Calculated properties

A C atom (in a molecule with no bond to the surface; bonded to 3 H and O; one of 3 alike) of intact adsorbed Si(nPr)(OMe)3 on α-cristobalite SiO2(101) with 4.9 Q³ silanols/nm² (coverage = 0.61/nm2) was studied in r2SCAN ΔSCF on r2SCAN+rVV10 geometries (remark: not checked against measurements), where its core-level C 1s binding-energy shift (relative to C bonded to 3 H and O in gaseous Si(nPr)(OMe)3, a mean over 3 such atoms) equals 0.30 eV, its initial-state part of the C 1s shift (relative to C bonded to 3 H and O in gaseous Si(nPr)(OMe)3, a mean over 3 such atoms) equals 1.10 eV and its final-state (screening) part of the C 1s shift (relative to C bonded to 3 H and O in gaseous Si(nPr)(OMe)3, a mean over 3 such atoms) equals -0.80 eV. A C atom (in C8H11O2Si; bonded to H and 2 C; one of 5 alike) of the adsorbed product of the step N-H* + SiPh(OMe)3 → N-SiPh(OMe)2* + MeOH on β-Si3N4(0001) surface with 6.0 NH2 and 6.0 NH groups per nm² (coverage = 0.67/nm2) was studied in HSE06 ΔSCF on r2SCAN+rVV10 geometries (remark: not checked against measurements; the product may have lower forms), where its core-level C 1s binding-energy shift (relative to C bonded to H and 2 C in gaseous SiPh(OMe)3, a mean over 2 such atoms) equals -1.11 eV. A C atom (in CH3; bonded to 3 H, and to Al of the surface) of reacted SiMe3(NMe2) (split into C4H12NSi (on Al and O) and CH3 (on Al)) on bare non-crystalline Al2O3 (coverage = 0.90/nm2) was studied in r2SCAN ΔSCF on r2SCAN+rVV10 geometries (remark: not checked against measurements; one small patch, and a learned potential made the glass; other products may be lower), where its core-level C 1s binding-energy shift (relative to C bonded to 3 H and Si in gaseous SiMe3(NMe2)) equals -0.67 eV, its initial-state part of the C 1s shift (relative to C bonded to 3 H and Si in gaseous SiMe3(NMe2)) equals 0.20 eV and its final-state (screening) part of the C 1s shift (relative to C bonded to 3 H and Si in gaseous SiMe3(NMe2)) equals -0.87 eV. A C atom (in C9H9O3Ru; bonded to O and Ru) of the adsorbed product of the step Ru(dmbd)(CO)3 → C9H9O3Ru* + H* (Ru(dmbd)(CO)3 dissociates at a C-H bond of one of the diene's methyls; dmbd = 2,3-dimethylbutadiene) on Pt(111) with one fcc-bound O atom per four top-layer Pt atoms (2×2 periodicity) (coverage = 0.94/nm2) was studied in RPBE ΔSCF on r2SCAN+rVV10 geometries (remark: not checked against measurements; the program warned about the relaxation's electronic state; the product may have lower forms), where its core-level C 1s binding-energy shift (relative to C bonded to O and Ru in gaseous Ru(dmbd)(CO)3, after adding the adsorbate-free surface's work function) equals -0.98 eV. Within PBEsol ΔSCF on r2SCAN+rVV10 geometries, a C atom (bonded to H and 2 C; one of 2 alike) of intact adsorbed (benzene)(1,3-cyclohexadiene)ruthenium on Mo(110), with half a layer of O in threefold hollows (2×1) (coverage 0.89 per nm²) (remark: not checked against measurements; partly dissociated, with a bond stretched by over 18%; at best metastable, as a reacted form is lower) is found to have a core-level C 1s binding-energy shift (relative to C bonded to H, 2 C and Ru in gaseous Ru(C6H6)(chd), a mean over 6 such atoms, after adding the adsorbate-free surface's work function) of -1.36 eV. Within r2SCAN ΔSCF on r2SCAN+rVV10 geometries, a C atom (in C3H9OSi; bonded to 3 H and Si; C-Si 1.88 Å) of reacted SiMe3(OH) (split into C3H9OSi (on Hf) and H (on O)) on clean monoclinic HfO2(-111) slab (coverage = 0.76/nm2) (remark: not checked against measurements; other products may be lower) is found to have a core-level C 1s binding-energy shift (relative to C bonded to 3 H and Si in gaseous SiMe3(OH)) of -0.84 eV, an initial-state part of the C 1s shift (relative to C bonded to 3 H and Si in gaseous SiMe3(OH)) of 0.55 eV and a final-state (screening) part of the C 1s shift (relative to C bonded to 3 H and Si in gaseous SiMe3(OH)) of -1.39 eV. Within HSE06 ΔSCF on r2SCAN+rVV10 geometries, a C atom (bonded to 3 H and C) of intact adsorbed BuNH2 on hydroxylated (-111) surface of monoclinic ZrO2 with 4.5 bridging OH groups per nm² (coverage = 0.75/nm2) (remark: not checked against measurements; a bond of the surface opens) is found to have a core-level C 1s binding-energy shift (relative to C bonded to 3 H and C in gaseous BuNH2) of -1.07 eV. Within PBEsol ΔSCF on r2SCAN+rVV10 geometries, a C atom (in C6MoO6; bonded to O and Mo, and to 3 Ta of the surface; one of 4 alike) of reacted Mo(CO)6 (split into C5MoO5 (on Ta) and CO (on Ta)) on bare θ-TaN(0001), ending in Ta (coverage = 1.12/nm2) (remark: not checked against measurements; the surface is metastable, as it has a lower form; other products may be lower) is found to have a core-level C 1s binding-energy shift (relative to C bonded to O and Mo in gaseous hexacarbonylmolybdenum, after adding the adsorbate-free surface's work function) of -3.54 eV. A C atom (bonded to H, 2 C and Ir; one of 7 alike) of intact adsorbed (1,5-cyclooctadiene)(ethylcyclopentadienyl)iridium on Ir(111), with a quarter layer of O in fcc hollows (2×2) (coverage 0.98 per nm²) was studied in r2SCAN ΔSCF on r2SCAN+rVV10 geometries (remark: not checked against measurements; the hole is probably overscreened in this small cell; a charge-transfer final state, so the main line may lie higher), where its core-level C 1s binding-energy shift (relative to C bonded to H, 2 C and Ir in gaseous Ir(EtCp)(cod), a mean over 7 such atoms, after adding the adsorbate-free surface's work function) equals 0.69 eV and its final-state (screening) part of the C 1s shift (relative to C bonded to H, 2 C and Ir in gaseous Ir(EtCp)(cod), a mean over 7 such atoms, after adding the adsorbate-free surface's work function) equals -1.28 eV. A C atom (in C4H10Al; bonded to 2 H, C and Al, and to Al of the surface) of reacted AlEt3 (split into C4H10Al (on Al and N) and C2H5 (on Al)) on clean (10-10) surface of AlN (coverage = 1.08/nm2) was studied in r2SCAN ΔSCF on r2SCAN+rVV10 geometries (remark: not checked against measurements; other products may be lower), where its core-level C 1s binding-energy shift (relative to C bonded to 2 H, C and Al in gaseous AlEt3) equals -0.18 eV, its initial-state part of the C 1s shift (relative to C bonded to 2 H, C and Al in gaseous AlEt3) equals 1.26 eV and its final-state (screening) part of the C 1s shift (relative to C bonded to 2 H, C and Al in gaseous AlEt3) equals -1.44 eV. A C atom (in CH3; bonded to 3 H, and to 3 Ru of the surface) of reacted Pt(MeCp)Me3 (split into C2H6Pt (on Ru), C6H7 (on Ru) and CH3 (on Ru)) on clean Ru(0001) (coverage = 0.99/nm2) was studied in PBEsol ΔSCF on r2SCAN+rVV10 geometries (remark: not checked against measurements; other products may be lower), where its core-level C 1s binding-energy shift (relative to C bonded to 3 H and Pt in gaseous Pt(MeCp)Me3, after adding the adsorbate-free surface's work function) equals 0.12 eV. A C atom (bonded to 2 H, N and C; one of 4 alike) of intact adsorbed SiH2(NEt2)2 on clean Cu(111) (coverage = 0.67/nm2) was studied in r2SCAN ΔSCF on r2SCAN+rVV10 geometries (remark: not checked against measurements), where its core-level C 1s binding-energy shift (relative to C bonded to 2 H, N and C in gaseous SiH2(NEt2)2, after adding the adsorbate-free surface's work function) equals -0.41 eV, its initial-state part of the C 1s shift (relative to C bonded to 2 H, N and C in gaseous SiH2(NEt2)2, after adding the adsorbate-free surface's work function) equals 1.25 eV and its final-state (screening) part of the C 1s shift (relative to C bonded to 2 H, N and C in gaseous SiH2(NEt2)2, after adding the adsorbate-free surface's work function) equals -1.66 eV. A C atom (in C5MoO5; bonded to O and Mo; one of 5 alike) of reacted Mo(CO)6 (split into C5MoO5 (on O) and CO (on W)) on p(2×1)-O/W(110) (0.5 ML, threefold hollow) (coverage = 0.88/nm2) was studied in r2SCAN ΔSCF on r2SCAN+rVV10 geometries (remark: not checked against measurements; other products may be lower), where its core-level C 1s binding-energy shift (relative to C bonded to O and Mo in gaseous hexacarbonylmolybdenum, after adding the adsorbate-free surface's work function) equals -2.22 eV, its initial-state part of the C 1s shift (relative to C bonded to O and Mo in gaseous hexacarbonylmolybdenum, after adding the adsorbate-free surface's work function) equals 0.04 eV and its final-state (screening) part of the C 1s shift (relative to C bonded to O and Mo in gaseous hexacarbonylmolybdenum, after adding the adsorbate-free surface's work function) equals -2.26 eV. Within HSE06 ΔSCF on r2SCAN+rVV10 geometries, a C atom (in CH3; bonded to 3 H, and to Ge of the surface) of reacted GaMe3 (split into C2H6ClGa (with Cl from the slab, on Cl) and CH3 (on Ge)) on dimerized (100) surface of Si0.5Ge0.5 with (2×1) periodicity and one chlorine atom adsorbed on each dimer atom (coverage = 0.82/nm2) (remark: not checked against measurements; one random arrangement of the alloy; other products may be lower) is found to have a core-level C 1s binding-energy shift (relative to C bonded to 3 H and Ga in gaseous GaMe3) of -0.15 eV. Within PBEsol ΔSCF on r2SCAN+rVV10 geometries, a C atom (bonded to H and 2 C; one of 5 alike) of intact adsorbed aniline on clean anatase-TiO2(101) slab (coverage = 0.86/nm2) (remark: not checked against measurements) is found to have a core-level C 1s binding-energy shift (relative to C bonded to H and 2 C in gaseous aniline, a mean over 5 such atoms) of 0.05 eV.